The Nb_Al[0] defect (site 6 of 6) in TaNb3Al12 (P2/m, no. 10) (32-atom cell) was studied in HISS, where its near-Fermi-level density of states (DOS, window half-width ≈ 0.4 eV) equals 0.138 states/eV per atom. The Sc_Ag[0] defect in ScAgSe2 (R3m, no. 160) (28-atom cell) was studied in r2SCAN meta-GGA, where its mean radial shift ⟨Δr⟩ of the defect's first neighbours (negative if inward) equals -0.076 Å and its largest atomic shift in the host crystal equals 0.120 Å. Within r2SCAN meta-GGA, the Bi_Na defect (next to 8 Na) in Na5Li3 (Im-3m, no. 229) (1 in 20) (remark: doubtful) is found to have a lattice parameter a of 7.852 Å and a volume change per atom of -3.958 %. RuPt2(001) surface (I4/mmm, no. 139) (5.8 Å film) was studied in optB88-vdW (remark: doubtful), where its near-Fermi-level density of states (DOS, window half-width ≈ 0.2 eV) equals 1.448 states/eV per atom. The In_Zn defect in MgSc4ZnO8 (R3m, no. 160) (1 in 4) was studied in DD-PBE0, where its theoretical widest band gap in the vicinity of the Fermi level equals 3.946 eV, its theoretical highest occupied to lowest unoccupied eigenvalue gap equals 1.574 eV, its total spin magnetic moment of the cell equals 1 μ_B and its highest spin moment of any atom equals 0.178 μ_B. A neutral W-on-Al antisite (next to 6 Al and 6 Ti) in Ti4WAl2C3 (R3m) (40-atom cell) was studied in r2SCAN+SOC, where its near-Fermi-level density of states (DOS, window half-width ≈ 0.4 eV) equals 0.411 states/eV per atom. Within DFT (PBEsol), the Ni_Mn defect in VCr2Mn (I4/mmm, no. 139) (1 in 8) is found to have a substitutional energy of 0.81 eV. A neutral Hg-on-S antisite (site 1 of 5) in CdHg3ZnS5 (Cm) (30-atom cell, from the pure elements) was studied in DFT (PBEsol), where its ΔEf equals 3.62 eV.